Task: estimate the r²SCAN result for BaSb2B2O7 (space group R32).
Answer: isochoric specific heat at 298 K 0.389 J/(g K)